r2SCAN+rVV10 predicts that one N2 molecule in a-La<sub>2</sub>Si<sub>2</sub>O<sub>7</sub> (at the limiting aperture of a single model cell, centered 1.68 Å from the closest atom of the undeformed glass, with a nearest contact of 2.44 Å from diffusant N to network O) (remark: not checked against measurements; a learned potential made the glass; bonds of the glass change; what the saddle joins is unconfirmed; the barrier is only a lower bound for its path; one of the path's saddles is unconfirmed, so the barrier may be too low) has an activation energy of permeability (peak of the lowest-barrier path across the glass, gas-phase reference) of 2.19 eV, a migration energy E<sub>m</sub> (deepest site to the peak of the lowest-barrier path across the glass) of 1.84 eV and a zero-point contribution to the permeation barrier of 0.06 eV. r²SCAN predicts that a free-standing 0.61 nm diameter [0001] nanowire of vanadium disilicide (VSi<sub>2</sub>) (P6<sub>2</sub>22) (15 atoms/cell, cell formula V<sub>5</sub>Si<sub>10</sub>) (remark: this method missed its lab check on elements' work functions; partly reconstructed from the ideal cut; magnetic here, unlike the bulk, perhaps spuriously) has a workfunction ϕ of 4.84 eV.